DFT results

| Formula | Symmetry | Case | Method | Remark | Isotropic ¹¹⁹Sn hyperfine coupling a [MHz] | Axial ¹¹⁹Sn hyperfine coupling b (A∥ = a + 2b) [MHz] |
|---|---|---|---|---|---|---|
| rutile SnO2 | P42/mnm | Tc on Sn's site, charge +2, spin 1/2, about D2h symmetry, nucleus: Sn with 6 O at 2.04 to 2.14 Å, 3.21 Å from the atom with the most spin, mean of 2 alike | DD-PBE0 on HSE06 geometries | the isotropic part lacks core polarization | -594 | -20.5 |